Simulation summary

Ga₃Al₃N₅As (Cm), substitutional Zn impurity at the Ga site (site 3 of 3), Zn doping level: 11.1%
functional: DFT (r2SCAN)
remark: doubtful
DOS within ~0.4 eV of E_F: 0.022 states/eV per atom

SrBiO₂Br (Cmcm)
functional: DFT (LDA)
E_form: -2.29 eV atom⁻¹

Rb₂AgInBr₅Cl (I4mm)
functional: DFT (PBEsol)
E_form: -1.26 eV atom⁻¹

YPtCu₄ (F4̄3m), neutral antisite Cu on the Y sublattice, relative to the pure elements, supercell of 24 atoms
functional: PBE+rVV10L
remark: doubtful: it includes the strain energy of another functional's geometry
formation energy: 2.15 eV

ordered InGa₀.₅Al₀.₅O₃ (P6̄m2)
functional: rSCAN
calculated width of the largest electronic gap close to E_F: 2.441 eV
calculated energy separation between the highest filled and lowest empty states: 2.441 eV

Ga8Te4SeS3 (P3m1)
functional: PET-OMat-S+D3(BJ) (machine-learned potential)
E_form: -0.44 eV atom⁻¹

ordered Ta₀.₅Nb₀.₅Ti₃Si₄ (Fmmm)
functional: PET-OMat-S (machine-learned potential)
volume: 15.1 Å³ per atom

CoNi₂Si₄Ge₂ (Imm2)
functional: DFT (PBE)
density ρ: 5.742 g/cm³
mean nearest-neighbor separation: 2.354 Å
cell parameter a: 3.898 Å
length of lattice vector b: 11.69 Å
lattice parameter c: 5.508 Å
average distance between Si and its 4 nearest neighbours: 2.378 Å

Cu₃CdAl₈ (Cmmm)
functional: PBE+D4
DOS within ~0.4 eV of E_F: 0.274 states/eV per atom

Bi4AsTe4I (C2/m)
functional: SevenNet-0 (machine-learned potential)
E_form: -0.23 eV atom⁻¹

CuGaTe2 (R-3m), Pb substituting for Cu, 1 in 7
functional: DFT (r2SCAN)
DOS within ~0.4 eV of E_F: 0.483 states/eV per atom

ordered AlP₀.₅As₀.₅(100) surface (Pmn2₁), film 9.9 angstroms in thickness
functional: rSCAN
ionization potential: 5.85 eV

NbMoSe₄ (P3̄m1), substitutional Ta impurity at the Nb site, Ta doping level: 25%
functional: PBE+D3(BJ)
remark: doubtful
lattice parameter c: 25.23 Å

NaCuMoN₂ (P4̄m2)
functional: DFT (PBE)
volume: 14.8 Å³ per atom

TaNbN2 (Imm2)
functional: PET-OMat-S (machine-learned potential)
E_form: -1.17 eV atom⁻¹

KLaTi₂O₆ (P4/mmm), substitutional Hf impurity at the La site, 1-in-4 replacement
functional: HSEsol
calculated width of the largest electronic gap close to E_F: 3.215 eV
calculated energy separation between the highest filled and lowest empty states: 0.000 eV

ordered HgTe₀.₇₅Se₀.₂₅ (P4̄3m), substitutional S impurity at the Se site, 1-in-4 replacement
functional: DFT (r2SCAN)
cell parameter a: 6.468 Å
average distance from the impurity site to the 4 nearest atoms: 2.624 Å
per-atom volume change ΔV/V_0: -0.716 %

InGaAlN₃(001) surface (P2₁), film 9.8 angstroms in thickness
functional: HSE06@PBE
calculated E_g: 2.91 eV

Ta2O5 (Pmmn), (010) surface, 6.5 Å film
functional: DFT (PBE)
remark: doubtful: it includes the strain energy of another functional's geometry
γ_surf: 0.58 J m⁻²

SrPbTi₂O₆ (Pmm2)
functional: r2SCAN0
calculated width of the largest electronic gap close to E_F: 4.394 eV
calculated energy separation between the highest filled and lowest empty states: 4.394 eV
expt.: Pb0.5Sr0.5TiO3 (alloy): optical gap 3.55 eV (film)

K₆BiSbS₈ (Cm)
functional: WC
calculated width of the largest electronic gap close to E_F: 1.490 eV
calculated energy separation between the highest filled and lowest empty states: 1.220 eV

Re₂Cr(0001) surface (P3̄m1), film 19.7 angstroms in thickness
functional: DFT (PBEsol)
remark: doubtful: it includes the strain energy of another functional's geometry
γ_surf: 2.61 J m⁻²

W2Se3Te (C2/m)
functional: GLLB-SC
calculated minimum direct energy gap: 1.457 eV

roquesite (CuInS₂), (110) surface, film 3.9 angstroms in thickness
functional: DFT (r2SCAN)
ionization potential: 5.57 eV
expt.: CuInS2 (I-42d): ionisation energy 5.05 eV